DFT results

- trigonal Mn₂CaO₈ [P3̄m1]: ωB97X calculated band-gap energy 7.74 eV
- tetragonal lanthanum orthovanadate: DFT (PBEsol) frequency of the highest optical mode at Γ in the computed cell 872.0 cm-1
- tetragonal MgCaBa [I4mm], ε_biax = -1% in the (110) plane: HSE06 hybrid DFT calculated band-gap energy 0.00 eV
- monoclinic PbCa₂I₆ [C2/m]: revTPSS CBM effective mass 0.63 mₑ